## Na₇NbSiS₈ in P4̄, #81
DFT (r2SCAN) results
calculated energy band gap: 2.50 eV

## BaGeN₂ in Cmce, #64
DFT (PBE) results
calculated energy band gap: 2.06 eV

## Ba2VSeS4 in C2/m
r2SCAN+rVV10 results
calculated energy band gap: 0.89 eV

## LiCeOs₂B₈ in Amm2, #38
DFT (r2SCAN) results
calculated energy band gap: 0.00 eV